Simulation summary

Calculations on tetrakis(dimethylamido)hafnium adsorbed on a full inhibitor layer of aniline (bound by aniline → C6H6N* + ½ H2; 3.5 per nm²), less one molecule per cell, on 0.50 ML O/W(110) in the (2×1) phase (3-fold hollow sites) (1.70 nm² supercell) with rev-vdW-DF2//r²SCAN+rVV10 (remark: not checked against measurements) yield an energy of molecular adsorption, with negative values meaning bound of -0.90 eV. With optB88-vdW//r²SCAN+rVV10, we obtain for HfCl4 adsorbed on a full inhibitor layer of (dimethylamino)dimethyl(octyl)silane (bound by SiMe2(nOct)(NMe2) + H* → SiC10H23* + C2H7N; 2.8 per nm²) on amorphous SiO2 with 4.1 OH/nm² (1.45 nm² supercell) (remark: not checked against measurements; one patch of a glass that a learned potential made; the slab has a lower form) an energy of molecular adsorption, with negative values meaning bound of -0.82 eV. With r²SCAN+rVV10, we obtain for tricarbonyl(trimethylenemethane)ruthenium adsorbed on a full inhibitor layer of phenylphosphonic acid (bound by PhPO3H2 → PC6H6O3* + ½ H2; 1.9 per nm²), less one molecule per cell, on bare Ru(0001) (1.57 nm² cell) (remark: not checked against measurements) an energy of molecular adsorption, with negative values meaning bound of -3.95 eV. With HSE06-D3(BJ)//r²SCAN+rVV10, we obtain for tricarbonyl(trimethylenemethane)ruthenium adsorbed on a full inhibitor layer of butanethiol (bound by BuSH + OH* → C4H9S* + H2O; 3.3 per nm²), less one molecule per cell, on amorphous HfO2 with 6.7 OH/nm² (1.19 nm² supercell) (remark: not checked against measurements; one patch of a glass that a learned potential made) an energy of molecular adsorption, with negative values meaning bound of -0.73 eV. With r²SCAN+rVV10, we obtain for bis(ethylcyclopentadienyl)ruthenium adsorbed on a full inhibitor layer of ethanethiol (bound by EtSH → C2H5S* + ½ H2; 5.0 per nm²), less one molecule per cell, on bare TiN(100) (1.78 nm² cell) (remark: not checked against measurements) an energy of molecular adsorption, with negative values meaning bound of -0.97 eV. Calculations on bis(acetylacetonato)dioxomolybdenum adsorbed on clean (111) facet of Cu (1.48 nm² supercell) with rev-vdW-DF2//r²SCAN+rVV10 (remark: this method missed its lab check on desorption) yield an energy of molecular adsorption, with negative values meaning bound of -1.37 eV.